## (10-10)-oriented GdPt2In surface (P6_3/mmc, No. 194), 7.9 Å thick layer
HISS results
vacuum work function: 3.84 eV